[HSE06+BSE] Ba2LaNbO6 (No. 148), (0001) plane strained biaxially by +1.6% (remark: doubtful): binding energy of the lowest direct exciton = 0.737 eV, energy of the lowest bright exciton = 4.150 eV, refractive index at 589 nm with excitons = 2.245
[HSE] Ba2LaSbO6 (No. 225) (remark: without LO-TO splitting): highest zone-center phonon = 765 cm⁻¹
[PET-OMat-S (machine-learned potential)] Zr2TiRh3 (No. 123) (remark: without LO-TO splitting): highest zone-center phonon = 235 cm⁻¹
[HSE] BeCd2S3 (Cmc21): calculated band gap = 3.12 eV